DFT results

compound, case, method, remark, ε_xx^∞ (x ⊥ c), "ε_∞,∥"
"(Ga, La)-codoped w-AlN with Ga on 16.7% and La on 16.7% of cation sites", "stress-free, one quasi-random Al32Ga8La8N48 cell", HSE06, the same calculation in r2SCAN+rVV10 missed its lab check, 5.10, 5.16
wurtzite Al0.75Sc0.25N in which Be replaces 12.5% of the cations and 4.17% of the N sites are left vacant for charge compensation, "stress-free, one quasi-random Al30Sc12Be6N46 cell", PBEsol, the same calculation in r2SCAN+rVV10 missed its lab check, 5.27, 5.55
wurtzite GaN alloyed with La at 8.33% of the cation sites, "stress-free, one quasi-random Ga44La4N48 cell", LDA, the same calculation in r2SCAN+rVV10 missed its lab check, 6.18, 6.31
wurtzite Zn0.67Mg0.33O alloyed with Ca at 8.33% of the cation sites, "stress-free, one quasi-random Zn28Mg16Ca4O48 cell", HSE06, the same calculation in r2SCAN+rVV10 missed its lab check, 3.29, 3.33
"(Mg, Si)-codoped w-AlN with Mg on 8.33% and Si on 8.33% of cation sites", "stress-free, one quasi-random Al40Mg4Si4N48 cell", r2SCAN, the same calculation in r2SCAN+rVV10 missed its lab check, 4.20, 4.40
wurtzite GaN alloyed with Sc at 66.7% of the cation sites, "stress-free, one quasi-random Sc32Ga16N48 cell", HSE06, the same calculation in r2SCAN+rVV10 missed its lab check, 5.74, 6.19
wurtzite-type GaN doped with zinc on 2.08% of the cation sites and oxygen on 2.08% of the anion sites, "stress-free, one quasi-random Ga47ZnN47O cell", r2SCAN+rVV10, this method missed its lab check, 5.37, 5.53
wurtzite Ga0.75Sc0.25N with La on 8.33% of the cation sites, "stress-free, one quasi-random Ga32Sc12La4N48 cell", r2SCAN+rVV10, this method missed its lab check, 6.08, 6.17